Q: What does LAK on r2SCAN geometries give for an In atom (neighbours O at 2.01, 2.05, 2.10, 2.14 and 2.49 Å; nearest metal Zn at 2.91 Å; 2.79 Å from the defect) at interstitial H (charge 0; as H on metal; nearest metals In at 2.3 Å, In at 2.5 Å, In at 2.6 Å, Ga at 2.7 Å and In at 2.8 Å) in low-density amorphous InGaZnO4 (4.75 g/cm³) (remark: a learned potential made the glass; the structure isn't a minimum in HSE06; this form is never the stable one in HSE06)?
A: The s-orbital spin population in the atom's PAW sphere is -0.002 electrons, the atomic p spin population (PAW sphere) is -0.003 electrons and the d-orbital spin population in the atom's PAW sphere is -0.001 electrons.

Q: What does r2SCAN give for an In atom (neighbours O at 2.09, 2.14, 2.18, 2.28 and 2.42 Å; nearest metal In at 3.13 Å; 2.01 Å from the defect) at an O vacancy (charge +1; the missing O was bonded to 2 In and 1 Ga; nearest metals Ga at 1.7 Å, In at 2.0 Å, In at 2.3 Å, Ga at 3.4 Å and Ga at 3.4 Å) in amorphous InGaO_x (In/Ga = 1/2) (remark: a learned potential made the glass; this form is never the stable one in HSE06)?
A: The s-orbital spin population in the atom's PAW sphere is 0.043 electrons, the atomic p spin population (PAW sphere) is 0.028 electrons and the d-orbital spin population in the atom's PAW sphere is 0.008 electrons.

Q: What does LAK on r2SCAN geometries give for an O atom (neighbours Zn at 2.01 Å (which has 4 O), In at 2.09 Å (3 O), In at 2.19 Å (5 O), In at 2.40 Å (6 O); 4.26 Å from the defect) at an O vacancy (charge +1; the missing O was bonded to 1 In and 3 Zn; nearest metals Zn at 1.9 Å, Zn at 2.4 Å, In at 2.4 Å, Zn at 2.5 Å and In at 3.3 Å) in amorphous InZnO_x (In/Zn = 2/1) (remark: a learned potential made the glass; this form is never the stable one in HSE06)?
A: The s-orbital spin population in the atom's PAW sphere is 0.004 electrons and the atomic p spin population (PAW sphere) is 0.060 electrons.

Q: What does r2SCAN give for an In atom (neighbours O at 2.03, 2.11, 2.13 and 2.38 Å; nearest metal In at 3.14 Å; 1.42 Å from the defect) with the most spin in its sphere at an O vacancy (charge +1; the missing O was bonded to 3 In and 1 Zn; nearest metals In at 1.4 Å, In at 2.5 Å, In at 2.6 Å, Zn at 2.6 Å and Zn at 3.6 Å) in a-InGaZnO (In:Ga:Zn = 2:1:1) (remark: a learned potential made the glass; it may ionize in a larger cell; this form is never the stable one in HSE06)?
A: The s-orbital spin population in the atom's PAW sphere is 0.119 electrons, the atomic p spin population (PAW sphere) is 0.047 electrons and the d-orbital spin population in the atom's PAW sphere is 0.001 electrons.

Task: estimate the LAK on r2SCAN geometries result for a Ga atom (neighbours O at 1.87, 1.89, 1.89 and 2.01 Å; nearest metal Ga at 2.86 Å; 1.73 Å from the defect) at an O vacancy (charge +1; the missing O was bonded to 3 Ga; nearest metals Ga at 1.7 Å, Ga at 1.9 Å, Ga at 2.4 Å, Ga at 3.3 Å and Ga at 3.6 Å) in amorphous Ga2O3 (remark: a learned potential made the glass; this form is never the stable one in HSE06).
Answer: s-orbital spin population in the atom's PAW sphere 0.048 electrons, atomic p spin population (PAW sphere) 0.051 electrons and d-orbital spin population in the atom's PAW sphere 0.014 electrons

Task: estimate the HSE06 on r2SCAN geometries result for an O atom (neighbours Ga at 1.92 Å (which has 4 O), Zn at 2.02 Å (4 O), Zn at 2.03 Å (3 O), Zn at 2.10 Å (5 O); 2.88 Å from the defect) at an O vacancy (charge +1; the missing O was bonded to 1 In and 3 Zn; nearest metals Zn at 1.7 Å, Zn at 1.9 Å, In at 2.1 Å, Zn at 2.5 Å and Ga at 3.6 Å) in amorphous In-Ga-Zn oxide (In:Ga:Zn = 1:1:4) (remark: a learned potential made the glass; it may ionize in a larger cell; this form is never the stable one in HSE06).
Answer: s-orbital spin population in the atom's PAW sphere 0.007 electrons and atomic p spin population (PAW sphere) 0.038 electrons

Task: estimate the r2SCAN result for an H atom (neighbours In at 2.27 Å (which has 4 O), In at 2.35 Å (6 O); nearest O at 2.10 and 2.27 Å) with the most spin in its sphere at interstitial H (charge 0; as H on metal; nearest metals In at 2.3 Å, Ga at 2.3 Å, In at 2.4 Å, Ga at 2.4 Å and Ga at 2.9 Å) in a-InGaZnO (In:Ga:Zn = 2:2:1) (remark: a learned potential made the glass; this form is never the stable one in HSE06).
Answer: s-orbital spin population in the atom's PAW sphere 0.304 electrons

Task: estimate the LAK on r2SCAN geometries result for an O atom (neighbours In at 2.06 Å (which has 5 O), In at 2.10 Å (4 O), In at 2.13 Å (6 O); 3.39 Å from the defect) at an O vacancy (charge +1; the missing O was bonded to 3 In and 1 Zn; nearest metals Zn at 1.9 Å, In at 2.1 Å, In at 2.4 Å, In at 2.7 Å and Zn at 3.6 Å) in a-InGaZnO (In:Ga:Zn = 1:1:2) (remark: a learned potential made the glass; it may ionize in a larger cell; this form is never the stable one in HSE06).
Answer: s-orbital spin population in the atom's PAW sphere 0.006 electrons and atomic p spin population (PAW sphere) 0.056 electrons

Task: estimate the LAK on r2SCAN geometries result for an In atom (neighbours O at 2.09, 2.12, 2.13, 2.15 and 2.18 Å; nearest metal Zn at 3.03 Å; 6.41 Å from the defect) at an O vacancy holding one H (charge 0; as H on metal; the missing O was bonded to 1 In and 2 Zn; nearest metals Zn at 1.8 Å, Zn at 2.0 Å, In at 2.1 Å, In at 3.2 Å and Zn at 3.3 Å) in amorphous InZnO_x (In/Zn = 1/2) (remark: a learned potential made the glass; it may ionize in a larger cell; this form is never the stable one in HSE06).
Answer: s-orbital spin population in the atom's PAW sphere 0.004 electrons, atomic p spin population (PAW sphere) 0.002 electrons and d-orbital spin population in the atom's PAW sphere 0.001 electrons

Q: What does LAK on r2SCAN geometries give for a Ga atom (neighbours O at 1.80, 1.86 and 1.88 Å; H at 1.61 Å; nearest metal In at 3.02 Å; 1.61 Å from the defect) at an O vacancy holding one H (charge 0; as H on metal; the missing O was bonded to 1 In and 2 Ga; nearest metals Ga at 1.9 Å, In at 2.6 Å, Ga at 2.7 Å, In at 3.0 Å and In at 3.6 Å) in a-InGaZnO (In:Ga:Zn = 1:2:1) (remark: a learned potential made the glass; this form is never the stable one in HSE06)?
A: The s-orbital spin population in the atom's PAW sphere is 0.013 electrons, the atomic p spin population (PAW sphere) is 0.016 electrons and the d-orbital spin population in the atom's PAW sphere is 0.002 electrons.

Q: What does HSE06 on r2SCAN geometries give for a Ga atom (neighbours O at 1.79, 1.81 and 1.83 Å; nearest metal Zn at 3.04 Å; 1.88 Å from the defect) at an O vacancy (charge +1; the missing O was bonded to 1 Ga and 2 Zn; nearest metals Zn at 1.7 Å, Ga at 1.9 Å, Zn at 2.5 Å, Zn at 3.4 Å and Zn at 3.4 Å) in amorphous GaZnO_x (Ga/Zn = 1/2) (remark: a learned potential made the glass; this form is never the stable one in HSE06)?
A: The s-orbital spin population in the atom's PAW sphere is 0.031 electrons, the atomic p spin population (PAW sphere) is 0.072 electrons and the d-orbital spin population in the atom's PAW sphere is 0.014 electrons.

Q: What does HSE06 on r2SCAN geometries give for an In atom (neighbours O at 2.06, 2.12, 2.16, 2.17, 2.27 and 2.36 Å; nearest metal Ga at 3.06 Å; 4.3 Å from the defect) at an O vacancy holding one H (charge 0; as H on metal; the missing O was bonded to 1 In and 2 Ga; nearest metals Ga at 1.8 Å, In at 2.1 Å, Ga at 2.7 Å, Ga at 3.5 Å and Ga at 3.6 Å) in amorphous In-Ga oxide (In:Ga = 1:5) (remark: a learned potential made the glass; it may ionize in a larger cell; this form is never the stable one in HSE06)?
A: The s-orbital spin population in the atom's PAW sphere is 0.005 electrons, the atomic p spin population (PAW sphere) is 0.001 electrons and the d-orbital spin population in the atom's PAW sphere is 0.000 electrons.

Q: What does HSE06 on r2SCAN geometries give for a Ga atom (neighbours O at 1.82, 1.84, 1.84 and 1.90 Å; H at 2.16 Å; nearest metal Ga at 2.93 Å; 2.16 Å from the defect) at interstitial H (charge 0; as H on metal; nearest metals Zn at 1.9 Å, Ga at 2.2 Å, Ga at 2.8 Å, Ga at 2.9 Å and Ga at 3.0 Å) in amorphous GaZnO_x (Ga/Zn = 5/1) (remark: a learned potential made the glass; this form is never the stable one in HSE06)?
A: The s-orbital spin population in the atom's PAW sphere is -0.005 electrons, the atomic p spin population (PAW sphere) is -0.001 electrons and the d-orbital spin population in the atom's PAW sphere is 0.011 electrons.

Task: estimate the r2SCAN result for an O atom (neighbours Ga at 1.85 Å (which has 5 O), In at 2.12 Å (5 O), In at 2.12 Å (4 O); 3.27 Å from the defect) at an O vacancy (charge +1; the missing O was bonded to 3 In and 1 Zn; nearest metals In at 1.9 Å, In at 2.1 Å, In at 2.7 Å, Zn at 2.7 Å and In at 3.6 Å) in amorphous In-Ga-Zn oxide (In:Ga:Zn = 5:1:3) (remark: a learned potential made the glass; it may ionize in a larger cell; this form is never the stable one in HSE06).
Answer: s-orbital spin population in the atom's PAW sphere 0.004 electrons and atomic p spin population (PAW sphere) 0.052 electrons

Task: estimate the r2SCAN result for an O atom (neighbours Ga at 1.84 Å (which has 3 O), Ga at 1.87 Å (4 O), Zn at 1.91 Å (4 O); 2.87 Å from the defect) at an O vacancy (charge +1; the missing O was bonded to 2 Ga and 1 Zn; nearest metals Ga at 1.7 Å, Ga at 1.8 Å, Zn at 2.2 Å, Zn at 3.0 Å and Ga at 3.0 Å) in amorphous GaZnO_x (Ga/Zn = 2/1) (remark: a learned potential made the glass; this form is never the stable one in HSE06).
Answer: s-orbital spin population in the atom's PAW sphere 0.004 electrons and atomic p spin population (PAW sphere) 0.046 electrons

Task: estimate the HSE06 on r2SCAN geometries result for an O atom (neighbours Ga at 1.81 Å (which has 4 O), Ga at 1.84 Å (4 O), In at 2.45 Å (5 O); 2.97 Å from the defect) at an O vacancy (charge +1; the missing O was bonded to 2 In and 2 Ga; nearest metals In at 2.0 Å, In at 2.4 Å, Ga at 2.4 Å, Ga at 2.7 Å and Zn at 3.1 Å) in a-InGaZnO (In:Ga:Zn = 2:3:1) (remark: a learned potential made the glass; it may ionize in a larger cell; this form is never the stable one in HSE06).
Answer: s-orbital spin population in the atom's PAW sphere 0.006 electrons and atomic p spin population (PAW sphere) 0.036 electrons

Task: estimate the r2SCAN result for an O atom (neighbours Zn at 1.97 Å (which has 3 O), Zn at 2.03 Å (4 O), In at 2.13 Å (5 O), In at 2.22 Å (6 O); 2.93 Å from the defect) at an O vacancy (charge +1; the missing O was bonded to 1 In and 2 Zn; nearest metals Zn at 1.7 Å, Zn at 1.9 Å, In at 2.1 Å, Zn at 3.4 Å and Zn at 3.5 Å) in amorphous InZnO_x (In/Zn = 1/1) (remark: a learned potential made the glass; this form is never the stable one in HSE06).
Answer: s-orbital spin population in the atom's PAW sphere 0.003 electrons and atomic p spin population (PAW sphere) 0.041 electrons

Q: What does HSE06 on r2SCAN geometries give for an O atom (neighbours Ga at 1.79 Å (which has 4 O), Zn at 1.97 Å (4 O), Zn at 1.97 Å (5 O); 2.46 Å from the defect) at interstitial H (charge 0; as H on metal; nearest metals Ga at 1.8 Å, Ga at 2.5 Å, Zn at 2.7 Å, Zn at 3.1 Å and Zn at 3.3 Å) in amorphous In-Ga-Zn oxide (In:Ga:Zn = 1:3:6) (remark: a learned potential made the glass; this form is never the stable one in HSE06)?
A: The s-orbital spin population in the atom's PAW sphere is 0.002 electrons and the atomic p spin population (PAW sphere) is 0.055 electrons.

Task: estimate the r2SCAN result for an H atom (neighbours Zn at 1.86 Å (which has 3 O), In at 1.93 Å (5 O), In at 2.23 Å (5 O); nearest O at 2.35 and 2.56 Å) at an O vacancy holding one H (charge 0; as H on metal; the missing O was bonded to 2 In and 2 Zn; nearest metals Zn at 1.9 Å, In at 2.1 Å, In at 2.3 Å, Zn at 2.4 Å and Ga at 2.7 Å) in amorphous In-Ga-Zn oxide (In:Ga:Zn = 2:1:2) (remark: a learned potential made the glass; it may ionize in a larger cell; this form is never the stable one in HSE06).
Answer: s-orbital spin population in the atom's PAW sphere -0.001 electrons

Q: What does r2SCAN give for an In atom (neighbours O at 2.08, 2.14, 2.17, 2.21, 2.27 and 2.31 Å; nearest metal In at 3.21 Å; 4.69 Å from the defect) at an O vacancy (charge +1; the missing O was bonded to 4 In; nearest metals In at 2.2 Å, In at 2.2 Å, In at 2.3 Å, In at 2.3 Å and In at 3.4 Å) in a-InGaZnO (In:Ga:Zn = 10:1:1) (remark: a learned potential made the glass; it may ionize in a larger cell; this form is never the stable one in HSE06)?
A: The s-orbital spin population in the atom's PAW sphere is 0.006 electrons, the atomic p spin population (PAW sphere) is 0.002 electrons and the d-orbital spin population in the atom's PAW sphere is 0.001 electrons.

Task: estimate the HSE06 on r2SCAN geometries result for an H atom (neighbours In at 1.84 Å (which has 4 O), In at 2.25 Å (3 O); nearest O at 2.70 and 2.95 Å) at an O vacancy holding one H (charge 0; as H on metal; the missing O was bonded to 3 In; nearest metals In at 2.0 Å, In at 2.2 Å, In at 2.4 Å, Zn at 3.4 Å and Zn at 3.5 Å) in amorphous In-Ga-Zn oxide (In:Ga:Zn = 3:1:2) (remark: a learned potential made the glass; it may ionize in a larger cell; this form is never the stable one in HSE06).
Answer: s-orbital spin population in the atom's PAW sphere 0.013 electrons

Task: estimate the LAK on r2SCAN geometries result for an H atom (neighbours Zn at 1.69 Å (which has 3 O), Zn at 1.76 Å (4 O); nearest O at 2.41 and 2.55 Å) at an O vacancy holding one H (charge 0; as H on metal; the missing O was bonded to 1 In and 2 Zn; nearest metals In at 1.7 Å, Zn at 2.2 Å, Zn at 2.5 Å, Zn at 2.6 Å and Zn at 3.1 Å) in amorphous InZnO_x (In/Zn = 1/5) (remark: a learned potential made the glass; this form is never the stable one in HSE06).
Answer: s-orbital spin population in the atom's PAW sphere 0.015 electrons

Task: estimate the HSE06 on r2SCAN geometries result for an In atom (neighbours O at 2.15, 2.18, 2.19, 2.23, 2.29 and 2.45 Å; nearest metal Zn at 3.09 Å; 4.93 Å from the defect) at an O vacancy (charge +1; the missing O was bonded to 3 In; nearest metals In at 1.8 Å, In at 2.0 Å, In at 2.2 Å, In at 3.6 Å and In at 3.6 Å) in amorphous In-Zn oxide (In:Zn = 5:1) (remark: a learned potential made the glass; this form is never the stable one in HSE06).
Answer: s-orbital spin population in the atom's PAW sphere 0.001 electrons, atomic p spin population (PAW sphere) 0.001 electrons and d-orbital spin population in the atom's PAW sphere 0.001 electrons

Q: What does HSE06 on r2SCAN geometries give for a Ga atom (neighbours O at 1.81, 1.81 and 1.83 Å; nearest metal Ga at 3.04 Å; 1.98 Å from the defect) with the most spin in its sphere at an O vacancy (charge +1; the missing O was bonded to 2 In and 1 Ga; nearest metals Ga at 2.0 Å, In at 2.1 Å, In at 2.2 Å, Ga at 3.7 Å and In at 3.7 Å) in amorphous In-Ga oxide (In:Ga = 1:1) (remark: a learned potential made the glass; this form is never the stable one in HSE06)?
A: The s-orbital spin population in the atom's PAW sphere is 0.037 electrons, the atomic p spin population (PAW sphere) is 0.052 electrons and the d-orbital spin population in the atom's PAW sphere is 0.010 electrons.